DFT results

According to r²SCAN, Sc₄MoWN₈ (space group F222) has a mean electron effective mass of 0.41 m_e.
At the LAK level, MgCdO2 (space group R3m) shows a mean electron effective mass of 0.25 m_e.
At the r²SCAN level, MgMn₂Hg₂Te₅ (space group Imm2) (remark: not the ground state) shows a mean electron effective mass of 0.23 m_e.
At the LDA level, Ca₂SiTe₄ (space group I4̄2m) shows a mean electron effective mass of 0.58 m_e.
According to r²SCAN, Mg2CdHgZnSe5 (space group Cm) has a mean electron effective mass of 0.15 m_e.
At the PBEsol level, BeHgCdS₃ (space group Imm2) shows a mean electron effective mass of 0.14 m_e.
At the LDA level, Na₂YBiO₄ (space group P2/m) shows a mean electron effective mass of 0.42 m_e.
At the r2SCAN+rVV10 level, ScInZnSe₃ (space group Cmcm) (remark: doubtful) shows a mean electron effective mass of 0.72 m_e.
According to r²SCAN, Sr₃Hf₂PbO₉ (space group P3̄m1) has a mean electron effective mass of 0.53 m_e.
At the r²SCAN level, BaSrMgP₂ (space group Cm) shows a mean electron effective mass of 0.43 m_e.
At the AM05 level, RbBaSbCl₆ (space group P312) shows a mean electron effective mass of 1.51 m_e.
According to PBEsol, Mg4Se3O5 (space group R3) has a mean electron effective mass of 1.06 m_e.